r²SCAN+rVV10 gives Co₂AuTa₄Se₁₂ (space group C2/m) a D(EF) with spin-orbit interaction of 0.22 per eV per atom.
r²SCAN+rVV10 gives C10H10N8 (space group P21/c) a me* of 1.20 m0.
r²SCAN+U gives TiV3O8 (space group P1) an electron DOS effective mass of 2.7 m0, an effective conduction band density of states (300 K) of 1.1e+20 cm⁻³, an E(next same-spin CB) − E(lowest CB) of 0.21 eV, a separation between the spin-up and spin-down conduction band minima of 0.85 eV, a valence-band hole effective mass of 3.6 m0 and a m*_DOS,h of 4.1 m0.
r2SCAN gives Co₂Ni₅Cu₂ (space group C2/m) a NN Co–Co separation of 2.42 angstrom, a NN Ni–Ni separation of 2.42 angstrom, a first-neighbor distance r(Co–Ni) of 2.44 angstrom and a NN Cu–Cu separation of 2.47 angstrom.
r2SCAN gives Sc₅MgNi₄ (space group P4/mmm) (remark: metallic, and in good metals electrons carry most of the heat) a Pugh's ductility index (B/G) of 2.06, a longitudinal speed of sound of 5.48 km s⁻¹, a transverse acoustic velocity of 2.97 km s⁻¹, an average acoustic velocity of 3.32 km s⁻¹, a Debye temperature θD of 383 K and an amorphous limit of the lattice thermal conductivity of 0.95 W/mK.
r2SCAN predicts that Ba₂Ir₂Ge₂B (space group C2/m) has an average interband ε₂ between 800 and 2500 nm of 14.
r2SCAN gives VAu₄ (space group I4/m) a mean V Bader volume of 10.7 Å^3 and a mean Au Bader volume of 18.6 Å^3.
r2SCAN predicts that LaScMgZn (space group P4mm) has a ΔEf of -0.21 eV atom⁻¹.
r²SCAN+rVV10 predicts that the 193Ir Mössbauer spectrum of KNa₂IrCl₆ (space group R3) has a δIS (Ir, rel. to Ir metal) of -2.10 mm/s.
r2SCAN predicts that Sr₂RhZnN (space group P4/mmm) has an elastic constant C11 of 113 GPa, an elastic constant C12 of 15.5 GPa, an elastic constant C13 of 34.3 GPa, an elastic constant C33 of 274 GPa, an elastic constant C44 of 29.6 GPa and an elastic constant C66 of 15.9 GPa.
r2SCAN predicts that Li₂Ba₃Si₂ (space group Pbcm) has a splitting of the top two valence bands of 0.08 eV.
HSE06 predicts that Pd(O₂)Cl₂ (space group P1̄) has a calculated VBM–CBM gap of 2.68 eV.
r²SCAN+rVV10 predicts that Cs₂KSbBr₆ (space group P2₁/c) has an electric field gradient (EFG) Vzz at cesium nuclei of -2.57 ×10²¹ V/m², an asymmetry parameter of the electric field gradient at Cs of 0.94, an absolute value of eQV_zz/h at the cesium nucleus of 0.213 MHz, a highest pure quadrupole resonance frequency of cesium of 0.041 MHz, an electric field gradient (EFG) Vzz at potassium nuclei of -0.43 ×10²¹ V/m² and an asymmetry parameter of the electric field gradient at K of 0.47.
r2SCAN gives HfTaCu₂Si₄ (space group P4mm) a volume-normalized absorption cross section of a small nanosphere in water (400–700 nm) of 11 μm²/μm³ and a volume-normalized absorption cross section of a small nanosphere in water (700–1350 nm) of 3.3 μm²/μm³.
r2SCAN gives Ni₉GaAl₂ (space group P4/mmm) an ε2 at 3 eV excluding the intraband (Drude) term of 9.5 and an ε2 at 5 eV excluding the intraband (Drude) term of 7.6.
r2SCAN predicts that V5W4Al (space group P4/mmm) has a magnetization M of 0.00 μB per atom.
r2SCAN gives Ca₃Si₂P₄ (space group P2₁/c) an electron DOS effective mass of 1.5 m0, an effective conduction band density of states (300 K) of 4.4e+19 cm⁻³, a splitting between the lowest and second-lowest conduction bands of 0.00 eV, a valence-band hole effective mass of 0.75 m0, a m*_DOS,h of 0.83 m0 and a NV (300 K) of 1.9e+19 cm⁻³.
r2SCAN gives Sc₂Rh₂GaAl₃ (space group Cm) a product of resistivity and electron mean free path along the least favourable axis of 13.0 ×10⁻¹⁶ Ω m².
r2SCAN gives Hf₆NiGa₂ (space group P6̄2m) a volume-normalized absorption cross section of a small nanosphere in water (400–700 nm) of 14 μm²/μm³ and a volume-normalized absorption cross section of a small nanosphere in water (700–1350 nm) of 6.1 μm²/μm³.
r2SCAN gives V₆PdGa (space group Pm3̄) a NN V–V separation of 2.39 angstrom, a first-neighbor distance r(V–Ga) of 2.68 angstrom and a first-neighbor distance r(V–Pd) of 2.68 angstrom.
r2SCAN predicts that U₃O₈(OH)₂ (space group P1̄) has an electric field gradient (EFG) Vzz at hydrogen nuclei of 3.70 ×10²¹ V/m², an asymmetry parameter of the electric field gradient at H of 0.05, an absolute value of eQV_zz/h at the hydrogen nucleus of 0.255 MHz and a highest pure quadrupole resonance frequency of hydrogen of 0.195 MHz.
r2SCAN gives HfTi2NiPd3As4 (space group Pm) an electric field gradient (EFG) Vzz at hafnium nuclei of -7.80 ×10²¹ V/m², an asymmetry parameter of the electric field gradient at Hf of 0.08, an absolute value of eQV_zz/h at the hafnium nucleus of 636 MHz, a highest pure quadrupole resonance frequency of hafnium of 136 MHz, an electric field gradient (EFG) Vzz at nickel nuclei of 0.74 ×10²¹ V/m² and an asymmetry parameter of the electric field gradient at Ni of 0.34.
r2SCAN predicts that Pd₂PtAu₃ (space group P1̄) has a mean atoms-in-molecules (AIM) charge on Pd of 0.10 e, a mean atoms-in-molecules (AIM) charge on Pt of -0.11 e and a mean atoms-in-molecules (AIM) charge on Au of -0.03 e.
r2SCAN gives Sr₂Ca₃Mg (space group Cmmm) an electronic DOS at the Fermi energy of 1.08 per eV per atom.